Calculated properties

Sr<sub>2</sub>TeI<sub>2</sub> (R-3m)
functional: r²SCAN+rVV10
hole conductivity effective mass (directional harmonic mean): 0.667 m_e

rocksalt tin monoselenide, -1.5% uniaxial strain along [111]
functional: r²SCAN
E<sub>strained</sub> − E<sub>unstrained</sub>: 0.990 meV per atom
uniaxial stress (+ tensile, − compressive): -0.766 GPa

Ga6PAs2Sb3 (P3m1)
functional: HSE
remark: doubtful: it includes the strain energy of another functional's geometry
ΔH<sub>f</sub>: -0.3 eV/atom

BaIn<sub>2</sub>O<sub>4</sub> (I4<sub>1</sub>/amd), on the lattice of BaAu2O4
functional: r²SCAN
ε<sub>s</sub>: 10

AuAlS2 (R-3m)
functional: r²SCAN+rVV10
hole conductivity effective mass (directional harmonic mean): 0.616 m_e

VPd<sub>2</sub> (Immm), -2.4% uniaxial strain along [001], other dimensions held
functional: AM05
D(E) averaged from about 0.2 eV below to about 0.2 eV above E<sub>F</sub>: 0.812 states/eV per atom
mean Fermi velocity ⟨v<sub>F</sub>⟩: 4.072 10⁵ m/s
E<sub>strained</sub> − E<sub>unstrained</sub>: 9.811 meV per atom
uniaxial stress (+ tensile, − compressive): -9.665 GPa

Ag2B2SeS3 (P1)
functional: GGA-PBEsol
orientationally averaged electronic relative permittivity ε<sub>r</sub>,∞: 6.612
long-wavelength refractive index n<sub>∞</sub> averaged over polarisation directions: 2.571

MnCo<sub>2</sub>Ge (Fm-3m), -0.8% uniaxial strain along [111]
functional: rev-vdW-DF2+SOC
magnetization M: 1.2 μB/atom
observed: unstrained MnCo2Ge (Fm-3m): saturation moment per atom = 1.27 μB (magnetisation measurement)

AsSBr (P21/m)
functional: vdW-DF3-opt1
computed min. direct gap: 1.355 eV

SrZrPd2 (P4/mmm), -1.5% biaxial strain in the (001) plane, other dimensions held
functional: MN12-SX
computed E<sub>gap</sub>: 0.0 eV

K2TaBiO6 (Fm-3m)
functional: r²SCAN+rVV10
volume: 13 Å³/atom

CaZn4Se4Te (Imm2), +3% shear strain between [100] and [010]
functional: PET-OMat-S (machine-learned potential)
E<sub>strained</sub> − E<sub>unstrained</sub>: 0.888 meV per atom
τ: 0.334 GPa

K<sub>2</sub>O (dipotassium oxide) (Pnma)
functional: GGA-PBEsol
ε<sub>s</sub>: 12
observed: K2O (Fm-3m): static permittivity = 16 (at 450 MHz)

Mg<sub>2</sub>AgAlTe<sub>4</sub> (I-42m)
functional: DFT-LDA
hole conductivity effective mass (directional harmonic mean): 0.363 m_e

Zr<sub>2</sub>NbAg (P4/mmm)
functional: HSE
D(E) averaged from about 0.2 eV below to about 0.2 eV above E<sub>F</sub>: 0.847 states/eV per atom
mean Fermi velocity ⟨v<sub>F</sub>⟩: 4.003 10⁵ m/s

Ga<sub>2</sub>AlSb<sub>3</sub> (I-4m2), +1.2% uniaxial strain along [100]
functional: OFR2
E<sub>strained</sub> − E<sub>unstrained</sub>: 1.402 meV per atom
uniaxial stress (+ tensile, − compressive): 1.002 GPa

YClBr<sub>2</sub> (C2/m), +1.5% biaxial strain in the (001) plane
functional: HSE06+D3
lowest zone-center optical phonon frequency (negative if imaginary): 38.51 cm-1

CsTiO<sub>6</sub>Cl (P312), -1.2% biaxial strain in the (0001) plane
functional: r²SCAN
computed min. direct gap: 2.012 eV

Mg<sub>2</sub>CuAl (Amm2)
functional: PET-OMAD-S (machine-learned potential)
ΔH<sub>f</sub>: 0.0 eV/atom

TiO2(B) (C2/m)
functional: Buckingham (force field)
energy difference ΔE relative to the anatase polymorph: 53.23 meV per atom

Ba4OSe3 (R-3m)
functional: DFT-LDA
electron effective mass m*: 0.41 m_e

TlGeSbCl<sub>6</sub> (P312)
functional: r²SCAN
electron effective mass m*: 0.59 m_e

MoAs2 (C2/m), +6.75% shear strain between [001] and [010]
functional: r²SCAN+SOC
D(E) averaged from about 0.2 eV below to about 0.2 eV above E<sub>F</sub>: 0.305 states/eV per atom

LaAuS<sub>2</sub> (P2<sub>1</sub>/m)
functional: GGA-PBEsol
remark: doubtful
electron effective mass m*: 0.96 m_e